DFT results

| formula | space group | system | method | remark | result |
|---|---|---|---|---|---|
| SrScHfPt₂ | - | slab cut parallel to the (100) plane, about 9 Å thick, with Ni for the outermost Pt | r2SCAN meta-GGA | - | density of states within about 0.2 eV of the Fermi level 0.900 states/eV per atom; spin polarisation near the Fermi level 4.08 %; largest spin moment on one atom 0.286 μB |
| CsCl-type CoFe | - | Au incorporated on the Co sublattice (Au_Co), 1 in 16 | DFT (PBEsol) | - | spin polarisation near the Fermi level -66.12 %; net spin moment of the cell 70.77 μB; largest spin moment on one atom 2.755 μB |
| RhNi3Al4 | P4/mmm | Pd substituting for Rh, 1 in 4 | r2SCAN meta-GGA | - | lattice constant a 2.901 Å; lattice constant c 11.59 Å; mean distance from the doped site to its 8 nearest neighbours 2.594 Å; change in volume per atom 0.431 % |
| Hg₂As₃Br | C2/c | Ga incorporated on the Hg sublattice (Ga_Hg), 1 in 12 | DFT (PBEsol) | - | substitution energy 0.06 eV |
| Gd₂OS₂ | P2₁/c | - | DFT (PBEsol) | - | largest spin moment on one atom 6.848 μB |
| TiIrPdCu | F4̄3m | (110) slab, 6.4 Å film | rev-vdW-DF2 | - | work function 4.91 eV |
| NaScIn₂Cl₆ | R3 | neutral native In interstitial (Inᵢ), 30-atom cell, from the pure elements | DFT (PBEsol) | doubtful | defect formation energy 1.61 eV |
| Pt₅S₅Se₃Te₂ | P3m1 | neutral missing Te atom (V_Te) (site 2 of 2), 45-atom cell, from the pure elements | PET-MAD-S 1.6 (machine-learned potential) | doubtful: it includes the strain energy of another functional's geometry | defect formation energy 1.51 eV |
| Fe₄RhPd₄ | I4/mmm | - | PET-OMat-S (machine-learned potential) | - | volume 13.9 Å³ per atom |
| cubic antiperovskite rubidium auride oxide | - | N incorporated on the O sublattice (N_O), 1 in 7 | HSE06 hybrid DFT | - | calculated widest gap near the Fermi level 0.474 eV; calculated gap between filled and empty levels 0.474 eV; net spin moment of the cell 1 μB; largest spin moment on one atom 0.970 μB |
| Mo6CuPt | Pm-3 | - | AM05 | - | calculated band gap 0.00 eV |
| InGaPAs | Pmm2 | (010) slab, 14.2 Å film | DFT (PBEsol) | - | calculated band gap 0.43 eV |
| Cu₃AsS₄ | P4̄3m | Sc incorporated on the As sublattice (Sc_As), 1 in 4 | DFT (PBEsol) | - | substitution energy -3.70 eV |
| Zr₄TaN₄ | I4/m | neutral missing Zr atom (V_Zr), 36-atom cell, from the pure elements | DFT (PBEsol) | - | defect formation energy 4.14 eV |
| VSiC2 | P3m1 | neutral C vacancy (site 1 of 6), 48-atom cell, from the pure elements | r2SCAN+D3(BJ) | doubtful: it includes the strain energy of another functional's geometry | defect formation energy 1.50 eV |
| Ir₄Pt₄Cu₅Ni | P1 | - | DFT (PBEsol) | - | volume 13.3 Å³ per atom |
| CdHgO₂ | R3̄m | (112̄0) slab, 5.2 Å film | SOGGA | - | ionization potential 5.24 eV |
| Sr₂PdIn₂Sn₄ | I4/mmm | - | HSEsol | - | density of states within about 0.4 eV of the Fermi level 0.431 states/eV per atom |
| KYO2 | P63/mmc | (11-20) surface, 3.4 Å film | N12-SX | - | calculated band gap 3.51 eV |
| In₂AsSb | Pm | Si incorporated on the Sb sublattice (Si_Sb) (site 3 of 3), 1 in 6 | r2SCAN meta-GGA | - | lattice constant a 6.281 Å; lattice constant b 4.432 Å; lattice constant c 13.37 Å; mean distance from the doped site to its 4 nearest neighbours 2.578 Å; change in volume per atom -2.315 % |
| Pd₂Te₂SeS | P3m1 | two-dimensional (2D) nanosheet, 3 layers | rVV10 | doubtful | work function 6.12 eV |
| SrPtAuSn₂ | - | slab cut parallel to the (100) plane, about 9 Å thick (on the ordered crystal's own axes) | HSE06 hybrid DFT | doubtful | density of states within about 0.2 eV of the Fermi level 0.423 states/eV per atom |
| GdNi3PdIn | R3m | - | HISS | - | density of states within about 0.4 eV of the Fermi level 0.330 states/eV per atom; spin polarisation near the Fermi level 11.00 %; largest spin moment on one atom 7.039 μB |
| Ga₄GeSb₂Te | I4̄2m | - | r2SCAN+SOC | doubtful: it includes the strain energy of another functional's geometry | energy of formation -0.23 eV per atom |
| TiCrC | R3m | neutral missing C atom (V_C), 36-atom cell | BLYP | - | density of states within about 0.4 eV of the Fermi level 0.850 states/eV per atom |
| Pd6Ge2As | P31m | - | r2SCAN meta-GGA | - | lattice constant a 6.818 Å; lattice constant c 3.383 Å |
| TaSi2C3 | I-4m2 | (100) surface, 9.5 Å film | PET-OMAD-S (machine-learned potential) | - | surface energy 2.04 J/m² |
| MgLa2SnO6 | R-3 | (11-20) surface, 5.7 Å film | DFT (PBEsol) | - | ionization potential 5.84 eV |
| ScHf2Zn3 | P4/mmm | - | PET-MAD-S 1.6 (machine-learned potential) | - | volume 17.9 Å³ per atom |
| Sn₂Ge₃S₂Se₃ | Cm | Pb incorporated on the Ge sublattice (Pb_Ge) (site 1 of 3), 1 in 9 | DFT-LDA | doubtful: it includes the strain energy of another functional's geometry | substitution energy -0.45 eV |
| Mo3Re2S7Te3 | Cm, no. 8 | neutral S-on-Re antisite (site 1 of 2), 30-site supercell, all Δμ = 0 relative to the elemental phases | r2SCAN-L | doubtful: it includes the strain energy of another functional's geometry | defect formation energy 2.55 eV |
| TiMoS₂Te₂ | P6̄m2 | - | DFT-LDA | - | density of states within about 0.4 eV of the Fermi level 0.565 states/eV per atom; largest spin moment on one atom 0.000 μB |